Simulation summary

Compound & Space group & Case & Method & Conduction band minimum below the vacuum level [eV] \\
\hline
Sr$_2$GeSe$_2$S$_2$ & Ama2 & (100) face, terminated by half a layer of Sr over Se, from the bulk band edges & r2SCAN+rVV10 & 2.4 \\
CrSnGeO6 & P42nm & (100) surface, ending in 2 O over O, from the bulk band edges & r2SCAN+U & 7.2 \\